{"compound": "TaV2SiC4", "space_group": "P3m1", "system": "-1% biaxial strain in the (10-10) plane", "method": "PET-OMat-S (machine-learned potential)", "cell volume per atom [Å³ per atom]": 11.8}